Computed values

1. WMoS₂Se₂, 2D form: MS2 ionization potential 5.63 eV
2. CrOCl, 2D form: PBE ionization potential 5.58 eV
3. Pt₄SeS₇, 2D form, both in-plane lattice constants changed by +1%: r2SCAN (remark: doubtful) ionization potential 6.59 eV
4. Al₂TeSe, 2D form: PBE (remark: doubtful) ionization potential 5.24 eV
5. Y₂Te₃, 2D form: PBE ionization potential 5.81 eV
6. LuTaS₂Se₂, 2D form, both in-plane lattice constants changed by +1%: rSCAN (remark: doubtful) ionization potential 5.91 eV
7. TiPtS₃Se, 2D form, in the SnPtS₃Se lattice: PBE (remark: doubtful) ionization potential 6.23 eV
8. Bi₂Te₃, 2D form, both in-plane lattice constants changed by +2%: HSE03 ionization potential 5.76 eV